With r²SCAN+rVV10, we obtain for SiMe3(OMe) adsorbed on bare TiN(100) (molecular adsorption, coverage 0.86 nm⁻²) a distortion energy of the surface on adsorption of 0.07 eV, an adsorbate strain energy (distortion/interaction analysis) of 0.14 eV, an interaction energy of adsorbate and substrate frozen in their adsorbed geometries of -1.24 eV and an adsorption energy contribution from nonlocal vdW correlation of -0.53 eV.
Calculations on NO adsorbate on a clean bixbyite Y2O3(111) slab (molecular adsorption, coverage 0.52 nm⁻²) with r²SCAN+rVV10 yield a distortion energy of the surface on adsorption of 0.05 eV, an adsorbate strain energy (distortion/interaction analysis) of 0.01 eV, an interaction energy of adsorbate and substrate frozen in their adsorbed geometries of -0.69 eV, an adsorption energy contribution from nonlocal vdW correlation of -0.11 eV, a ΔE_ZPE on adsorption of 0.04 eV and a highest harmonic wavenumber of the adsorbate of 1839 1/cm.
With r²SCAN+rVV10, we obtain for Ta(NMe2)5 adsorbed on amorphous SiO2 with 4.1 OH per nm² (coverage 0.69 per nm², intact) (remark: one small patch, and a learned potential made the glass; the surface is metastable, as it has a lower form; at best metastable, as a reacted form is lower in r2SCAN+rVV10) a distortion energy of the surface on adsorption of 0.23 eV, an adsorbate strain energy (distortion/interaction analysis) of 0.23 eV, an interaction energy of adsorbate and substrate frozen in their adsorbed geometries of -1.62 eV and an adsorption energy contribution from nonlocal vdW correlation of -0.74 eV.
Calculations on Al(iPr)3 adsorbed on hydroxylated α-Al2O3(0001), with 15.3 bridging OH per nm² (molecular adsorption, coverage 0.73 nm⁻²) with r²SCAN+rVV10 yield a distortion energy of the surface on adsorption of 0.50 eV, an adsorbate strain energy (distortion/interaction analysis) of 0.88 eV, an interaction energy of adsorbate and substrate frozen in their adsorbed geometries of -3.05 eV and an adsorption energy contribution from nonlocal vdW correlation of -0.72 eV.
Calculations on acetic acid adsorbed on AlN(0001), with NH2 on three in four of the top Al atoms and NH3 on the rest (molecular adsorption, coverage 1.00 nm⁻²) with r²SCAN+rVV10 (remark: the slab has an unscreened polarization field; at best metastable, as a reacted form is lower in r2SCAN+rVV10) yield a distortion energy of the surface on adsorption of 0.14 eV, an adsorbate strain energy (distortion/interaction analysis) of 0.11 eV, an interaction energy of adsorbate and substrate frozen in their adsorbed geometries of -0.88 eV and an adsorption energy contribution from nonlocal vdW correlation of -0.18 eV.
With r²SCAN+rVV10, we obtain for AlMeCl2 adsorbed on bare CoSi2(111), ending in a Si-Co-Si trilayer (molecular adsorption, coverage 0.91 nm⁻²) (remark: at best metastable, as a reacted form is lower in r2SCAN+rVV10) a distortion energy of the surface on adsorption of 0.11 eV, an adsorbate strain energy (distortion/interaction analysis) of 1.80 eV, an interaction energy of adsorbate and substrate frozen in their adsorbed geometries of -3.65 eV and an adsorption energy contribution from nonlocal vdW correlation of -0.44 eV.
Calculations on HCl adsorbed on bare Si0.5Ge0.5(100), with buckled dimers (p(2×2)) (coverage 0.82 per nm², intact) with r²SCAN+rVV10 (remark: one random arrangement of the alloy; at best metastable, as a reacted form is lower in r2SCAN+rVV10) yield a distortion energy of the surface on adsorption of 0.08 eV, an adsorbate strain energy (distortion/interaction analysis) of 0.02 eV, an interaction energy of adsorbate and substrate frozen in their adsorbed geometries of -0.49 eV, an adsorption energy contribution from nonlocal vdW correlation of -0.13 eV, a ΔE_ZPE on adsorption of 0.03 eV and a highest harmonic wavenumber of the adsorbate of 2424 1/cm.
With r²SCAN+rVV10, we obtain for SF6 adsorbed on Si(100)-(2×1), with one F on each dimer atom (coverage 0.85 per nm², intact) (remark: at best metastable, as a reacted form is lower in r2SCAN+rVV10) a distortion energy of the surface on adsorption of 0.01 eV, an adsorbate strain energy (distortion/interaction analysis) of 0.00 eV, an interaction energy of adsorbate and substrate frozen in their adsorbed geometries of -0.32 eV and an adsorption energy contribution from nonlocal vdW correlation of -0.22 eV.
Calculations on TiCl4 on a Ge(100)-(2×1) slab whose dimer atoms each carry one H (molecular adsorption, coverage 0.78 nm⁻²) with r²SCAN+rVV10 yield a distortion energy of the surface on adsorption of 0.02 eV, an adsorbate strain energy (distortion/interaction analysis) of 0.02 eV, an interaction energy of adsorbate and substrate frozen in their adsorbed geometries of -0.47 eV, an adsorption energy contribution from nonlocal vdW correlation of -0.36 eV, a ΔE_ZPE on adsorption of 0.01 eV and a highest harmonic wavenumber of the adsorbate of 490 1/cm.
With r²SCAN+rVV10, we obtain for acetylacetone (enol) adsorbed on fluorinated monoclinic HfO2(-111), with 18.3 F per nm² (molecular adsorption, coverage 0.76 nm⁻²) (remark: the surface is metastable, as it has a lower form; a bond of the surface opens) a distortion energy of the surface on adsorption of 2.22 eV, an adsorbate strain energy (distortion/interaction analysis) of 1.13 eV, an interaction energy of adsorbate and substrate frozen in their adsorbed geometries of -4.87 eV and an adsorption energy contribution from nonlocal vdW correlation of -0.32 eV.
With r²SCAN+rVV10, we obtain for InMe3 adsorbed on chlorinated rutile TiO2(110), with 2.6 terminal Cl and 2.6 bridging Cl per nm² (coverage 0.87 per nm², intact) (remark: partly dissociated, with a bond stretched by over 18%; at best metastable, as a reacted form is lower in r2SCAN+rVV10) a distortion energy of the surface on adsorption of 1.54 eV, an adsorbate strain energy (distortion/interaction analysis) of 2.43 eV, an interaction energy of adsorbate and substrate frozen in their adsorbed geometries of -5.33 eV and an adsorption energy contribution from nonlocal vdW correlation of -0.46 eV.
Calculations on SiH3(NiPr2) adsorbed on bare β-Ga2O3(010) (coverage 0.73 per nm², intact) with r²SCAN+rVV10 (remark: partly dissociated, with a bond stretched by over 18%; the surface is metastable, as it has a lower form; at best metastable, as a reacted form is lower in r2SCAN+rVV10) yield a distortion energy of the surface on adsorption of 1.69 eV, an adsorbate strain energy (distortion/interaction analysis) of 3.89 eV, an interaction energy of adsorbate and substrate frozen in their adsorbed geometries of -7.48 eV and an adsorption energy contribution from nonlocal vdW correlation of -0.64 eV.
Calculations on the WCl6/NiSi(010) adsorption system, bare substrate, Pnma axes with b < a and b < c (molecular adsorption, coverage 0.89 nm⁻²) with r²SCAN+rVV10 (remark: the thin slab distorts; the surface is metastable, as it has a lower form; at best metastable, as a reacted form is lower in r2SCAN+rVV10) yield a distortion energy of the surface on adsorption of 0.44 eV, an adsorbate strain energy (distortion/interaction analysis) of 4.97 eV, an interaction energy of adsorbate and substrate frozen in their adsorbed geometries of -8.93 eV and an adsorption energy contribution from nonlocal vdW correlation of -0.86 eV.
Calculations on hexafluoroacetylacetone (enol) adsorbed on Mo(110), with half a layer of O in threefold hollows (2×1) (coverage 0.89 per nm², intact) with r²SCAN+rVV10 (remark: at best metastable, as a reacted form is lower in r2SCAN+rVV10) yield a distortion energy of the surface on adsorption of 0.57 eV, an adsorbate strain energy (distortion/interaction analysis) of 4.01 eV, an interaction energy of adsorbate and substrate frozen in their adsorbed geometries of -6.18 eV and an adsorption energy contribution from nonlocal vdW correlation of -0.86 eV.
Calculations on ZrCl4 adsorbed on GaN(0001), with NH2 on three in four of the top Ga atoms and NH3 on the rest (coverage 0.95 per nm², intact) with r²SCAN+rVV10 (remark: the slab has an unscreened polarization field) yield a distortion energy of the surface on adsorption of 2.45 eV, an adsorbate strain energy (distortion/interaction analysis) of 3.24 eV, an interaction energy of adsorbate and substrate frozen in their adsorbed geometries of -7.38 eV, an adsorption energy contribution from nonlocal vdW correlation of -0.57 eV, a ΔE_ZPE on adsorption of 0.03 eV and a highest harmonic wavenumber of the adsorbate of 313 1/cm.
Calculations on SiH(NMe2)3 adsorbed on bare Ti(0001) (molecular adsorption, coverage 0.84 nm⁻²) with r²SCAN+rVV10 (remark: the slab's magnetism is unchecked; the slab's magnetism is probably much exaggerated; at best metastable, as a reacted form is lower in r2SCAN+rVV10) yield a distortion energy of the surface on adsorption of 0.46 eV, an adsorbate strain energy (distortion/interaction analysis) of 0.90 eV, an interaction energy of adsorbate and substrate frozen in their adsorbed geometries of -2.47 eV and an adsorption energy contribution from nonlocal vdW correlation of -0.75 eV.
Calculations on 2,4-dimethyl-1,3-pentadiene adsorbed on bare Cu(111) (coverage 1.14 per nm², intact) with r²SCAN+rVV10 yield a distortion energy of the surface on adsorption of 0.12 eV, an adsorbate strain energy (distortion/interaction analysis) of 0.22 eV, an interaction energy of adsorbate and substrate frozen in their adsorbed geometries of -1.44 eV and an adsorption energy contribution from nonlocal vdW correlation of -0.67 eV.